Computed values

HSE06 hybrid DFT gives KNaLa2V2O8 in No. 129 a calculated least direct gap of 3.05 eV. HSE06 hybrid DFT predicts that AlTaO4 in P2/c has a calculated least direct gap of 5.56 eV.